First-principles data

Task: estimate the DFT-PBEsol result for Al diffusing interstitially in α-quartz GeO2 [No. 152] (path: the lowest for long-range travel along one line, charge +3) (remark: a rival form or path lies close; not checked against measurements).
Answer: pressure derivative of the migration barrier, dE_m/dP -2.2 Å³, dE_m/dε for in-plane biaxial strain, (001) plane (ε > 0 in tension) -1 meV/%, min. dE_m/dε over orientations (uniaxial stress ∥ [100], tensile ε > 0) -13 meV/% and maximum strain derivative of the migration barrier over orientations, uniaxial stress along [100] (tensile strain positive) 13 meV/%